Relaxed structures from a DFT study of these cases:
- an O vacancy with added NH near the interface of amorphous HfO2 on amorphous SiO2
- an O vacancy near the interface of amorphous HfO2 on amorphous SiO2

They can include metastable forms and reference structures, such as a clean host or a free molecule. Learned potentials proposed many of the starting structures, and made any amorphous part.

A periodic cell (HHf40NO149Si35, charge +3, net moment 1 μB), relaxed in r2SCAN:
226
Lattice="11 0 0 0 11 0 0 0 24.3671" pbc="T T T"
Si 7.909 2.361 0.135
O 6.908 3.653 0.087
Hf 7.969 7.353 0.102
Hf 3.17 10.754 0.231
O 0.671 8.646 0.47
O 1.089 3.284 0.58
Hf 4.291 7.644 0.845
O 6.966 1.23 0.932
O 9.236 2.806 1.015
Hf 10.539 4.68 1.098
Hf 10.715 10.258 1.241
O 1.487 0.257 1.337
O 6.206 8.054 1.284
O 8.663 5.761 1.353
O 8.965 8.671 1.462
Hf 7.221 10.054 1.498
O 3.902 0.873 1.85
O 3.261 9.255 1.93
O 9.027 0.162 1.967
Hf 2.174 2.139 2.027
O 0.541 5.993 2.298
O 4.186 3.369 2.415
O 3.423 6.729 2.428
Hf 5.64 1.952 2.571
O 7.349 3 2.942
O 5.756 10.78 2.911
O 0.202 1.683 3.022
Hf 9.24 1.924 3.022
Hf 7.824 4.98 3.046
O 0.184 9.127 2.973
O 9.778 4.146 3.212
Hf 1.685 7.713 3.187
O 1.667 3.641 3.372
O 7.583 9.293 3.406
Hf 3.965 5.067 3.536
O 5.922 5.522 3.51
Hf 9.33 8.338 3.516
Hf 3.671 10.5 3.504
O 2.63 1.15 3.971
O 8.247 6.693 4.127
Hf 0.36 5.091 4.26
O 8.285 0.669 4.39
O 2.222 6.044 4.539
O 2.802 8.788 4.528
O 5.506 1.655 4.588
O 10.977 7.2 4.552
Hf 6.63 10.33 4.833
Hf 1.121 2.147 4.925
O 3.889 3.902 5.256
O 4.613 10.33 5.308
O 0.412 0.204 5.438
O 9.959 2.324 5.359
O 7.474 4.461 5.383
O 4.527 6.386 5.527
O 6.177 8.364 5.497
O 9.334 9.17 5.451
Hf 6.633 6.365 5.569
O 1.255 3.979 5.817
O 10.04 5.263 5.84
Hf 9.4 0.18 5.997
Hf 4.198 8.426 6.119
Hf 4.464 2.195 6.172
Hf 8.941 3.707 6.413
Hf 10.155 7.308 6.429
Hf 2.805 5.276 6.454
O 2.379 1.617 6.654
O 7.392 10.922 6.651
O 8.202 6.872 6.937
O 0.414 8.766 7.103
Hf 1.301 10.783 7.15
O 5.943 2.874 7.429
O 0.951 6.158 7.432
O 2.786 9.478 7.45
O 3.367 6.971 7.613
O 10.442 0.155 7.843
O 4.645 0.766 7.777
O 8.481 2.166 7.847
O 3.566 3.933 7.859
O 6.003 5.907 7.976
O 5.091 8.961 7.99
Hf 6.711 0.928 8.274
O 9.296 4.542 8.296
Hf 1.656 7.877 8.433
O 0.815 3.295 8.5
Hf 2.508 2.431 8.839
Hf 8.005 6.29 8.905
O 2.142 0.456 9.019
O 9.938 6.977 9.017
Hf 5.447 4.037 9.067
Hf 3.932 10.309 9.088
Hf 0.181 5.011 9.153
Hf 5.033 7.351 9.2
O 8.163 10.642 9.266
O 7.052 7.864 9.579
Hf 8.654 3.058 9.685
O 7.252 4.653 9.845
O 0.479 9.191 9.797
Hf 10.08 10.744 9.779
O 5.8 10.868 9.834
O 6.779 2.252 9.934
O 3.18 8.241 9.892
O 4.271 2.613 10.003
O 1.167 6.651 10.015
O 4.308 5.708 10.225
O 9.996 1.598 10.413
O 10.142 4.146 10.712
O 1.835 4.582 10.711
Hf 7.241 9.566 10.793
N 2.034 3.292 10.949
Hf 10.487 7.729 10.898
O 5.291 8.517 11.086
O 9.276 9.355 11.124
O 3.854 10.672 11.231
Hf 5.257 1.451 11.426
Hf 2.784 6.544 11.402
O 8.797 6.577 11.372
H 2.698 3.169 11.729
O 7.149 0.198 12.04
Si 4.314 9.378 12.066
Hf 10.709 2.72 12.175
O 0.825 6.973 12.36
O 1.057 1.363 12.576
O 3.685 1.845 12.586
O 3.068 8.484 12.676
O 8.973 2.113 12.822
O 6.341 2.409 12.771
O 7.292 8.168 12.781
Si 8.373 6.92 12.9
Si 7.556 1.41 13.121
O 3.384 5.964 13.158
Si 2.433 1.275 13.42
O 5.258 9.701 13.357
O 0.535 3.914 13.501
O 9.712 7.657 13.488
O 2.56 10.695 13.72
O 7.847 5.774 13.896
Si 0.24 7.262 13.876
Si 6.255 8.584 14.026
Si 2.453 9.178 14.117
O 5.444 7.236 14.331
O 0.981 8.602 14.362
Si 4.326 6.036 14.469
O 7.507 0.802 14.6
O 4.957 4.564 14.588
O 2.452 2.006 14.862
Si 0.065 4.455 14.939
O 0.322 6.073 14.923
O 9.487 4.092 14.999
O 7.185 9.245 15.158
Si 8.163 4.942 15.297
O 3.349 8.919 15.406
Si 7.734 10.693 15.733
O 7.04 3.899 15.805
Si 5.428 3.768 15.926
O 3.586 6.322 15.884
O 4.857 2.253 15.969
Si 3.329 1.758 16.212
O 9.278 10.745 16.213
O 0.717 3.878 16.273
O 8.498 6.026 16.456
O 3.237 0.21 16.603
O 0.323 1.264 16.864
Si 3.429 9.654 16.859
O 6.878 0.02 17.048
O 4.795 4.485 17.248
Si 0.985 2.689 17.341
Si 4.259 6.016 17.341
O 2.588 2.548 17.413
Si 10.013 0.504 17.456
O 4.875 9.43 17.478
O 5.607 6.871 17.605
O 2.403 8.961 17.888
Si 8.91 5.771 18.01
Si 6.177 10.072 18.138
O 9.138 1.649 18.228
O 9.037 4.2 18.275
O 10.245 6.584 18.401
O 3.192 6.448 18.473
O 7.066 8.794 18.594
O 10.326 10.41 18.604
O 0.325 3.039 18.779
Si 6.534 7.281 18.862
Si 9.716 2.955 19.017
O 7.772 6.294 18.998
Si 2.6 7.855 19.065
O 5.862 10.988 19.422
O 1.192 7.6 19.736
Si 10.653 7.203 19.838
Si 9.796 10.122 20.108
O 3.579 8.432 20.248
O 5.797 7.098 20.28
O 9.818 8.521 20.287
O 8.312 10.682 20.416
Si 6.868 0.376 20.615
O 9.42 2.905 20.612
O 6.998 1.975 20.73
O 10.435 6.106 21.03
O 10.796 10.889 21.14
Si 4.57 7.564 21.195
Si 8.114 2.802 21.554
O 3.722 6.303 21.748
O 7.568 4.265 21.967
O 6.18 10.872 21.99
O 5.252 8.419 22.428
O 0.945 7.524 22.522
Si 0.305 0.339 22.586
O 0.854 1.88 22.592
Si 10.597 6.561 22.576
O 5.029 4.234 22.722
O 2.44 4.129 22.803
Si 3.713 5.16 22.902
O 1.618 10.304 22.948
O 8.37 2.016 22.983
O 9.335 7.4 23.102
Si 6.015 9.708 23.054
Si 6.53 4.608 23.165
Si 1.824 2.812 23.505
Si 1.492 8.674 23.468
O 6.663 6.134 23.624
O 10.761 5.35 23.657
O 10.316 0.013 23.797
O 7.419 9.354 23.811
O 3.067 8.65 23.859
O 2.937 1.803 24.15
O 3.806 5.951 24.309
O 5.144 10.241 24.344

A periodic cell (HHf40NO149Si35, charge +2), relaxed in r2SCAN:
226
Lattice="11 0 0 0 11 0 0 0 24.3671" pbc="T T T"
O 6.917 3.638 0.129
Hf 7.97 7.346 0.134
Si 7.911 2.343 0.181
Hf 3.198 10.761 0.229
O 0.668 8.658 0.487
O 1.095 3.29 0.571
Hf 4.283 7.635 0.84
O 6.968 1.219 0.968
O 9.239 2.792 1.048
Hf 10.537 4.662 1.133
O 1.507 0.253 1.327
O 6.195 8.062 1.271
Hf 10.734 10.274 1.289
O 8.657 5.755 1.394
O 8.957 8.653 1.483
Hf 7.226 10.052 1.521
O 3.925 0.873 1.845
O 3.312 9.267 1.911
O 9.017 0.14 1.983
Hf 2.181 2.132 2.029
O 0.527 5.974 2.321
O 4.164 3.365 2.428
O 3.404 6.72 2.415
Hf 5.624 1.95 2.623
O 5.768 10.78 2.94
O 0.171 1.629 3.012
O 7.34 2.988 2.979
O 0.174 9.098 2.995
Hf 9.223 1.905 3.06
Hf 7.82 4.969 3.098
O 9.773 4.122 3.241
Hf 1.663 7.672 3.219
O 1.617 3.606 3.364
O 7.564 9.253 3.421
Hf 3.969 5.07 3.547
O 5.918 5.505 3.514
Hf 9.316 8.3 3.539
Hf 3.678 10.486 3.505
O 2.583 1.108 3.91
O 8.246 6.665 4.183
Hf 0.341 5.059 4.304
O 8.271 0.634 4.399
O 2.214 6.025 4.539
O 2.798 8.766 4.524
O 5.429 1.659 4.619
O 10.96 7.163 4.58
Hf 1.11 2.108 4.923
Hf 6.628 10.288 4.867
O 3.886 3.911 5.248
O 4.615 10.282 5.303
O 0.402 0.166 5.428
O 9.937 2.291 5.398
O 7.474 4.433 5.431
O 4.521 6.373 5.538
O 6.182 8.332 5.546
O 9.314 9.138 5.46
Hf 6.638 6.329 5.665
O 1.268 3.953 5.802
O 10.03 5.212 5.906
Hf 9.407 0.13 5.997
Hf 4.191 8.399 6.13
Hf 4.429 2.227 6.243
Hf 8.92 3.658 6.501
Hf 2.805 5.253 6.465
Hf 10.148 7.276 6.478
O 2.39 1.558 6.56
O 7.4 10.925 6.669
O 8.197 6.869 6.973
O 0.413 8.75 7.107
Hf 1.309 10.791 7.152
O 0.956 6.154 7.404
O 5.948 2.873 7.464
O 2.774 9.463 7.483
O 3.365 6.95 7.622
O 4.689 0.727 7.742
O 10.436 0.133 7.832
O 3.537 3.876 7.844
O 8.459 2.174 7.987
O 6.025 5.892 7.975
O 5.059 8.94 8.013
Hf 6.734 0.947 8.303
O 0.664 3.243 8.335
O 9.204 4.53 8.365
Hf 1.65 7.849 8.444
O 2.152 0.516 8.983
Hf 2.363 2.545 8.986
Hf 7.991 6.269 8.961
O 9.928 6.987 8.97
Hf 3.938 10.366 9.044
Hf 5.441 4.001 9.13
Hf 0.137 4.961 9.091
Hf 5.023 7.338 9.227
O 8.162 10.665 9.282
O 7.038 7.874 9.578
O 0.506 9.175 9.805
Hf 10.097 10.74 9.775
O 5.781 10.874 9.845
Hf 8.614 3.042 9.883
O 7.21 4.659 9.939
O 6.695 2.261 9.997
O 4.212 2.617 10.047
O 1.108 6.59 9.984
O 3.15 8.049 9.972
O 4.367 5.617 10.197
O 10.109 1.579 10.392
O 1.88 4.423 10.417
O 10.147 4.214 10.711
Hf 7.233 9.58 10.785
Hf 10.495 7.706 10.876
N 1.668 3.077 10.965
O 5.274 8.517 11.071
O 9.278 9.335 11.094
O 3.783 10.637 11.196
Hf 2.742 6.305 11.288
O 8.768 6.573 11.324
Hf 5.135 1.426 11.448
H 2.469 2.922 11.59
O 7.172 0.226 12
Si 4.262 9.348 12.04
Hf 10.789 2.793 12.148
O 8.737 2.431 12.336
O 0.839 6.932 12.339
O 3.524 1.829 12.56
O 7.289 8.182 12.734
O 3.054 8.515 12.749
O 0.882 1.31 12.794
O 6.168 2.333 12.86
Si 8.364 6.931 12.853
Si 7.551 1.516 12.972
O 3.445 5.987 13.087
O 5.256 9.754 13.289
O 9.72 7.663 13.407
Si 2.336 1.287 13.498
O 0.606 3.966 13.509
Si 0.244 7.268 13.835
O 2.545 10.733 13.831
O 7.848 5.807 13.882
Si 6.267 8.659 13.966
Si 2.438 9.199 14.15
O 5.457 7.321 14.328
O 7.858 0.936 14.45
Si 4.351 6.097 14.416
O 0.961 8.605 14.355
O 5.008 4.638 14.57
O 2.432 2.08 14.907
O 9.486 4.066 14.896
Si 0.062 4.485 14.92
O 0.27 6.105 14.92
O 7.236 9.381 15.028
Si 8.183 4.936 15.253
O 3.296 8.962 15.477
Si 7.817 10.814 15.609
O 7.06 3.906 15.784
O 3.585 6.363 15.828
Si 5.442 3.833 15.911
O 4.839 2.334 15.992
Si 3.313 1.841 16.247
O 0.651 3.935 16.297
O 9.301 10.762 16.253
O 8.567 5.98 16.433
O 3.221 0.299 16.661
O 6.844 0.16 16.848
O 0.328 1.318 16.896
Si 3.416 9.739 16.896
O 4.837 4.585 17.229
Si 4.286 6.113 17.283
O 2.57 2.65 17.44
Si 0.963 2.759 17.363
Si 10.036 0.529 17.485
O 5.63 6.989 17.505
O 4.889 9.532 17.458
Si 8.905 5.767 18.01
O 2.422 9.068 17.973
Si 6.232 10.203 17.992
O 9.14 1.655 18.263
O 8.941 4.205 18.363
O 3.247 6.549 18.44
O 10.266 6.522 18.423
O 7.146 8.919 18.404
O 10.384 10.437 18.623
Si 6.565 7.434 18.746
O 0.29 3.107 18.796
O 7.766 6.407 18.922
Si 9.69 2.97 19.06
Si 2.614 7.909 19.095
O 5.966 0.096 19.301
O 1.205 7.569 19.725
Si 10.668 7.176 19.847
Si 9.833 10.115 20.112
O 5.831 7.331 20.175
O 3.537 8.457 20.33
O 9.838 8.511 20.261
O 8.348 10.677 20.403
Si 6.905 0.369 20.576
O 9.43 2.888 20.66
O 7.013 1.961 20.779
O 10.443 6.102 21.057
Si 4.611 7.587 21.182
O 10.809 10.869 21.171
Si 8.125 2.785 21.606
O 3.847 6.243 21.67
O 6.171 10.771 21.884
O 7.58 4.25 22.01
O 0.942 7.528 22.542
O 5.274 8.365 22.474
Si 0.312 0.337 22.616
O 0.857 1.88 22.596
Si 10.593 6.563 22.606
O 2.451 4.125 22.77
O 5.043 4.191 22.765
Si 3.738 5.146 22.87
O 8.372 1.995 23.027
Si 6.037 9.689 23.04
O 1.627 10.307 22.959
O 9.323 7.4 23.111
Si 6.538 4.587 23.21
Si 1.833 2.819 23.502
Si 1.492 8.683 23.488
O 10.751 5.356 23.69
O 6.665 6.113 23.659
O 10.329 0.016 23.83
O 7.434 9.358 23.817
O 3.07 8.654 23.86
O 2.948 1.811 24.143
O 3.782 5.967 24.258
O 5.16 10.282 24.29

A periodic cell (HHf40NO149Si35, charge +2), relaxed in r2SCAN:
226
Lattice="11 0 0 0 11 0 0 0 24.3671" pbc="T T T"
O 6.898 3.601 0.142
Si 7.918 2.326 0.172
Hf 7.928 7.314 0.158
Hf 3.151 10.718 0.223
O 0.66 8.596 0.493
O 1.063 3.285 0.571
Hf 4.274 7.599 0.803
O 6.972 1.188 0.94
O 9.242 2.78 1.036
Hf 10.49 4.67 1.143
O 1.452 0.219 1.34
O 6.178 8.077 1.273
Hf 10.697 10.212 1.259
O 8.623 5.755 1.421
O 8.948 8.644 1.481
Hf 7.24 10.048 1.511
O 3.893 0.807 1.825
O 3.273 9.223 1.894
O 9.04 0.157 1.988
Hf 2.172 2.111 2
O 4.105 3.241 2.272
O 0.501 5.984 2.321
O 3.349 6.695 2.35
Hf 5.639 1.919 2.552
O 5.772 10.782 2.898
O 0.219 1.724 3.046
O 7.363 2.941 2.97
O 0.151 9.087 2.994
Hf 9.245 1.926 3.064
Hf 7.705 4.964 3.129
O 5.777 5.326 3.146
O 9.775 4.129 3.237
Hf 1.682 7.69 3.176
O 1.745 3.684 3.316
Hf 3.833 4.933 3.356
O 7.588 9.287 3.422
Hf 3.664 10.469 3.482
Hf 9.305 8.289 3.555
O 2.618 1.125 3.936
O 8.147 6.689 4.2
Hf 0.332 5.077 4.287
O 8.307 0.648 4.407
O 2.23 6.059 4.511
O 2.801 8.771 4.496
O 5.503 1.655 4.574
O 10.94 7.15 4.586
Hf 6.642 10.335 4.842
Hf 1.139 2.139 4.916
O 3.955 3.945 5.155
O 4.633 10.293 5.255
O 0.423 0.215 5.444
O 9.94 2.323 5.403
O 7.423 4.501 5.381
O 9.365 9.145 5.472
O 4.626 6.424 5.571
O 6.253 8.393 5.557
O 1.319 3.986 5.754
Hf 6.714 6.425 5.833
O 10.023 5.202 5.92
Hf 9.414 0.15 6.02
Hf 4.244 8.434 6.126
Hf 4.524 2.263 6.181
Hf 2.894 5.319 6.369
Hf 8.868 3.665 6.47
Hf 10.2 7.285 6.493
O 2.43 1.62 6.604
O 7.422 10.918 6.661
O 8.268 6.923 7.081
Hf 1.318 10.762 7.141
O 0.451 8.738 7.153
O 6.027 2.904 7.425
O 1.002 6.149 7.386
O 2.812 9.481 7.368
O 3.404 6.936 7.639
O 4.715 0.763 7.683
O 3.617 3.879 7.725
O 10.447 0.061 7.857
O 8.493 2.134 7.954
O 6.078 5.89 8.02
O 5.136 8.934 7.966
O 0.63 3.134 8.2
Hf 6.732 0.921 8.285
O 9.2 4.5 8.344
Hf 1.712 7.854 8.484
Hf 2.426 2.484 8.667
O 2.148 0.486 8.965
Hf 0.194 4.902 8.966
O 10.012 6.89 9.044
Hf 3.936 10.312 9.044
Hf 5.459 3.995 9.112
Hf 8.032 6.258 9.082
Hf 4.992 7.367 9.261
O 8.18 10.671 9.312
O 7.033 7.866 9.602
O 3.234 8.438 9.741
Hf 8.65 3.002 9.832
Hf 10.115 10.703 9.808
O 5.784 10.851 9.818
O 0.515 9.113 9.86
O 6.697 2.252 9.956
O 4.171 2.576 9.964
O 1.972 4.096 10.043
O 7.229 4.617 9.966
O 1.255 6.51 10.016
O 4.314 5.614 10.202
O 10.144 1.57 10.403
O 10.23 4.19 10.637
Hf 7.241 9.567 10.799
Hf 10.559 7.632 10.912
O 5.274 8.482 11.102
O 9.282 9.258 11.077
O 3.84 10.662 11.226
O 8.749 6.516 11.313
Hf 5.132 1.423 11.398
Hf 2.627 5.771 11.435
N 1.844 3.819 11.489
H 2.615 3.155 11.708
O 7.204 0.234 11.992
Si 4.262 9.335 12.051
Hf 10.791 2.865 12.156
O 8.768 2.458 12.371
O 0.859 6.759 12.388
O 3.543 1.868 12.54
O 0.947 1.387 12.657
O 3.021 8.568 12.743
O 6.175 2.353 12.797
Si 8.36 6.886 12.849
O 7.296 8.143 12.751
Si 7.553 1.538 12.96
O 3.474 6.038 13.169
O 9.75 7.604 13.337
O 5.271 9.731 13.301
Si 2.346 1.322 13.466
O 0.454 3.891 13.678
O 2.453 10.771 13.846
O 7.876 5.772 13.908
Si 0.251 7.202 13.852
Si 6.288 8.655 13.986
Si 2.391 9.223 14.121
O 0.927 8.581 14.307
O 7.821 0.972 14.45
O 5.499 7.326 14.421
Si 4.365 6.134 14.504
O 4.975 4.652 14.642
O 2.433 2.106 14.89
O 0.216 6.101 14.998
O 7.278 9.399 15.014
O 9.428 4.063 15.137
Si 10.989 4.482 15.08
Si 8.125 4.966 15.342
O 3.23 8.962 15.456
Si 7.832 10.838 15.596
O 7.006 3.936 15.873
O 3.587 6.398 15.907
O 4.82 2.325 16.015
Si 5.394 3.834 15.979
Si 3.289 1.83 16.244
O 9.329 10.805 16.208
O 0.675 3.979 16.424
O 8.461 6.062 16.49
O 3.193 0.285 16.645
O 6.889 0.155 16.863
O 0.336 1.336 16.919
Si 3.414 9.727 16.87
O 4.769 4.562 17.299
O 4.921 9.524 17.345
Si 0.974 2.755 17.437
Si 4.254 6.101 17.366
Si 10.028 0.55 17.472
O 2.576 2.622 17.468
O 5.606 6.953 17.604
Si 8.882 5.804 18.043
O 2.473 9.067 17.999
Si 6.229 10.187 17.971
O 9.126 1.679 18.24
O 8.974 4.235 18.352
O 10.248 6.572 18.414
O 7.124 8.905 18.43
O 3.207 6.533 18.516
O 10.344 10.439 18.602
Si 6.559 7.425 18.816
O 0.288 3.071 18.87
O 7.764 6.404 19.011
Si 9.673 2.979 19.064
Si 2.599 7.919 19.139
O 5.92 0.083 19.271
O 1.165 7.634 19.741
Si 10.636 7.207 19.851
Si 9.793 10.127 20.094
O 5.831 7.349 20.248
O 9.784 8.526 20.264
O 3.518 8.445 20.388
O 8.316 10.708 20.375
Si 6.851 0.349 20.557
O 9.359 2.886 20.649
O 6.937 1.939 20.804
O 10.398 6.11 21.039
O 10.782 10.871 21.146
Si 4.587 7.561 21.232
Si 8.066 2.77 21.603
O 3.828 6.199 21.673
O 6.127 10.687 21.837
O 7.527 4.233 22.023
O 0.889 7.502 22.532
Si 0.269 0.305 22.606
O 0.801 1.851 22.606
Si 10.535 6.544 22.599
O 5.244 8.305 22.55
O 2.412 4.083 22.753
O 5.005 4.143 22.79
Si 3.699 5.098 22.87
O 8.358 1.979 23.015
Si 6.008 9.664 23.045
O 1.58 10.27 22.956
O 9.263 7.375 23.112
Si 6.495 4.556 23.236
Si 1.781 2.793 23.503
Si 1.46 8.641 23.479
O 10.695 5.335 23.679
O 6.609 6.08 23.698
O 3.039 8.616 23.841
O 7.41 9.356 23.82
O 10.276 10.954 23.804
O 2.888 1.774 24.144
O 3.734 5.923 24.253
O 5.111 10.289 24.258

A periodic cell (HHf40NO149Si35, charge +2), relaxed in r2SCAN:
226
Lattice="11 0 0 0 11 0 0 0 24.3671" pbc="T T T"
O 6.931 3.649 0.105
Hf 7.974 7.353 0.136
Si 7.924 2.356 0.168
Hf 3.202 10.763 0.234
O 0.701 8.656 0.5
O 1.097 3.298 0.572
Hf 4.293 7.637 0.841
O 6.979 1.234 0.955
O 9.248 2.805 1.04
Hf 10.533 4.67 1.135
O 1.509 0.259 1.34
O 6.205 8.063 1.259
Hf 10.737 10.269 1.283
O 8.65 5.769 1.406
O 8.979 8.665 1.472
Hf 7.243 10.073 1.509
O 3.922 0.887 1.85
O 3.328 9.281 1.895
O 9.03 0.158 1.971
Hf 2.182 2.146 2.034
O 0.518 5.992 2.317
O 4.166 3.376 2.426
O 3.408 6.729 2.413
Hf 5.631 1.963 2.617
O 5.782 10.798 2.923
O 0.182 1.657 3.015
O 7.348 3.002 2.973
O 0.174 9.113 2.997
Hf 9.228 1.922 3.055
Hf 7.815 4.986 3.117
O 9.776 4.134 3.24
Hf 1.67 7.692 3.208
O 1.628 3.634 3.358
O 7.573 9.252 3.393
O 5.914 5.509 3.525
Hf 9.323 8.302 3.535
Hf 3.677 10.501 3.498
Hf 3.963 5.074 3.551
O 2.601 1.139 3.946
O 8.255 6.672 4.207
Hf 0.338 5.084 4.295
O 8.273 0.642 4.379
O 2.212 6.052 4.533
O 2.801 8.788 4.491
O 5.431 1.684 4.608
O 10.963 7.183 4.586
Hf 6.643 10.278 4.843
Hf 1.102 2.14 4.922
O 3.87 3.934 5.259
O 4.639 10.285 5.265
O 0.401 0.193 5.428
O 9.93 2.303 5.385
O 7.478 4.442 5.447
O 9.309 9.153 5.444
O 6.203 8.329 5.512
O 4.52 6.388 5.554
Hf 6.634 6.34 5.697
O 1.259 3.985 5.79
O 10.028 5.23 5.904
Hf 9.399 0.141 5.982
Hf 4.205 8.425 6.124
Hf 4.411 2.222 6.221
Hf 8.935 3.674 6.505
Hf 2.788 5.298 6.462
Hf 10.148 7.275 6.481
O 2.349 1.624 6.621
O 7.402 10.924 6.647
O 8.197 6.877 7.021
O 0.369 8.767 7.147
Hf 1.284 10.821 7.156
O 2.758 9.511 7.346
O 0.937 6.171 7.422
O 5.886 2.902 7.476
O 3.349 6.976 7.633
O 4.695 0.71 7.659
O 10.393 0.144 7.838
O 3.474 3.928 7.862
O 5.093 8.951 7.948
O 8.404 2.173 7.96
O 5.978 5.903 8.005
Hf 6.683 0.918 8.26
O 0.528 3.228 8.255
O 9.154 4.536 8.38
Hf 1.656 7.901 8.451
Hf 2.259 2.578 8.91
O 2.117 0.509 8.99
Hf 7.956 6.262 9.003
Hf 3.872 10.336 9.033
Hf 5.351 4.027 9.104
Hf 0.143 4.95 9.128
O 9.944 6.923 9.057
Hf 4.934 7.395 9.244
O 8.102 10.623 9.264
O 6.981 7.865 9.594
O 3.187 8.493 9.729
Hf 8.546 3.049 9.825
O 0.451 9.172 9.829
Hf 10.023 10.719 9.768
O 5.729 10.861 9.816
O 7.132 4.641 9.945
O 6.634 2.231 9.993
O 4.134 2.605 10.036
O 1.25 6.591 10.005
O 4.212 5.677 10.204
O 9.958 1.54 10.466
N 1.746 4.141 10.46
O 10.052 4.169 10.721
Hf 7.189 9.547 10.784
O 1.442 2.786 10.882
Hf 10.505 7.698 10.892
O 5.235 8.504 11.107
O 9.228 9.299 11.09
Hf 5.143 1.396 11.339
O 8.746 6.564 11.34
O 3.824 10.701 11.281
Hf 2.552 5.783 11.421
H 2.636 2.336 11.755
O 7.122 0.23 11.971
Si 4.247 9.352 12.078
Hf 10.628 2.765 12.171
O 0.804 6.863 12.36
O 3.237 1.951 12.463
O 8.637 2.433 12.474
O 7.27 8.168 12.76
O 3.026 8.549 12.774
O 6.015 2.236 12.889
Si 8.35 6.923 12.866
O 0.687 1.323 13.013
Si 7.442 1.474 13.016
O 3.381 5.91 13.193
O 5.252 9.732 13.336
O 0.624 4.021 13.404
O 9.705 7.651 13.43
Si 2.182 1.308 13.589
Si 0.234 7.266 13.846
O 2.532 10.775 13.849
O 7.837 5.792 13.892
Si 6.248 8.625 13.999
Si 2.412 9.222 14.15
O 0.928 8.63 14.333
O 5.432 7.289 14.351
O 7.744 0.872 14.476
Si 4.335 6.067 14.478
O 5.024 4.619 14.633
O 9.524 4.069 14.841
O 2.504 2.11 14.94
Si 0.103 4.487 14.858
O 0.302 6.106 14.935
O 7.22 9.319 15.083
Si 8.215 4.921 15.247
O 3.252 8.97 15.487
Si 7.79 10.763 15.641
O 7.103 3.882 15.798
O 3.593 6.342 15.898
Si 5.487 3.822 15.967
O 4.885 2.32 16.06
O 0.695 3.889 16.216
O 9.296 10.756 16.238
Si 3.356 1.837 16.299
O 8.608 5.963 16.425
O 3.229 0.292 16.689
O 6.848 0.131 16.893
O 0.339 1.303 16.875
Si 3.41 9.725 16.911
Si 0.972 2.749 17.332
O 4.887 4.57 17.288
Si 4.312 6.093 17.34
Si 10.04 0.522 17.467
O 2.578 2.647 17.465
O 5.651 6.978 17.538
O 4.887 9.507 17.46
Si 8.933 5.765 18.007
O 2.426 9.048 17.991
Si 6.216 10.181 18.029
O 9.148 1.655 18.238
O 8.936 4.202 18.355
O 10.3 6.508 18.425
O 3.273 6.529 18.495
O 7.138 8.912 18.455
O 10.389 10.439 18.612
O 0.288 3.124 18.75
Si 6.583 7.416 18.782
O 7.806 6.414 18.926
Si 9.695 2.968 19.039
Si 2.631 7.899 19.122
O 5.941 0.085 19.327
O 1.223 7.561 19.754
Si 10.682 7.173 19.852
Si 9.84 10.117 20.103
O 5.849 7.282 20.208
O 9.849 8.512 20.244
O 3.569 8.466 20.337
O 8.354 10.681 20.389
Si 6.91 0.373 20.579
O 9.449 2.88 20.64
O 7.03 1.966 20.762
O 10.441 6.107 21.063
Si 4.626 7.585 21.201
O 10.819 10.868 21.162
Si 8.143 2.788 21.59
O 3.837 6.259 21.691
O 6.191 10.791 21.899
O 7.596 4.254 21.985
O 0.945 7.53 22.548
O 5.295 8.377 22.477
Si 0.321 0.334 22.61
O 0.864 1.879 22.596
Si 10.591 6.573 22.611
O 5.057 4.201 22.742
O 2.46 4.125 22.776
Si 3.747 5.145 22.878
O 8.391 2.003 23.014
Si 6.048 9.704 23.048
O 1.636 10.306 22.959
O 9.329 7.421 23.112
Si 6.554 4.596 23.186
Si 1.836 2.82 23.506
Si 1.508 8.68 23.49
O 6.687 6.122 23.631
O 10.741 5.362 23.691
O 10.335 0.006 23.82
O 3.088 8.65 23.849
O 7.446 9.374 23.82
O 2.949 1.815 24.148
O 3.806 5.957 24.27
O 5.166 10.298 24.292
